First-principles data

We ran LDA on r2SCAN+rVV10 geometries on a free-standing (011) film of 8 cation layers cut from monoclinic (P21/c) HfO2 (with 3 HF taken up on each face per 37 Å² cell) (remark: not checked against measurements) and found that its specific surface energy (mean of both faces, relative to the crystal and free HF at 0 K) is -1.1 J/m², its energy with respect to the bulk monoclinic (P21/c) phase and isolated HF at 0 K is -306.3 meV per cation and its adsorption energy per HF relative to the bare film (negative if favorable) is -2.238 eV.